[r2SCAN meta-GGA] Ca₂In₂Bi₃ (C2/m, No. 12), (001) slab, film 10.5 angstroms in thickness: average DOS within approximately ±0.2 eV of the Fermi level = 0.388 states/eV per atom
[HSE06 hybrid DFT] Y3AsS2 (P-3m1), (11-20) surface, 9.8 Å film: average DOS within approximately ±0.2 eV of the Fermi level = 0.480 states/eV per atom